Computed values

PBEsol gives Rh2CoAl2 in I4/mmm an enthalpy of formation of -0.42 eV atom⁻¹. PBEsol predicts that Fe5Ga2Si in I4/mmm ((001) plane strained biaxially by -0.75%) has a strain-induced change in total energy of 1.407 meV/atom and an average in-plane stress (σxx + σyy)/2 (tensile > 0) of -2.658 GPa. PET-MAD-S 1.6 (machine-learned potential) gives ScTi3Bi2P2 in P3m1 an enthalpy of formation of -0.97 eV atom⁻¹. SevenNet-0 (machine-learned potential) predicts that Tl2Cu2HfSe4 in C2/m has an enthalpy of formation of -0.67 eV atom⁻¹. HSE06+D3 predicts that carbon dioxide in Pnma (P = 2 GPa) (remark: doubtful: two programs disagree under rev-vdW-DF2) has a cell length b of 4.986 Å. PBEsol+SOC gives YRhC in P4_2/mmc (lattice fixed to that of YCoC) a near-Fermi-level density of states (DOS, window half-width ≈ 0.2 eV) of 0.483 states/eV per atom. HSE06 gives CoPt3Ni4 in Imm2 (+2% biaxial strain in the (100) plane, other dimensions held) a calculated electronic band gap of 0.00 eV. HSE06 gives ordered Rb2Al2.5In0.5 in Imm2 ((001) plane strained biaxially by +1%) a calculated electronic band gap of 0.36 eV. HSE06 predicts that kesterite-type Cu2ZnGeTe4 has a calculated smallest direct gap of 0.736 eV. PET-OMAD-S+D3(BJ) (machine-learned potential) predicts that In2AlTeSe2 in Cm (-2% biaxial strain in the (001) plane) has a volume per atom of 27.0 Å³ per atom. r²SCAN predicts that Cd4BeS5 in R3m has an average electron effective mass of 0.19 m₀. PBEsol gives ScAg2SbS4 in P2/m (remark: without LO-TO splitting) a highest-frequency Γ mode without LO–TO splitting of 272 cm-1.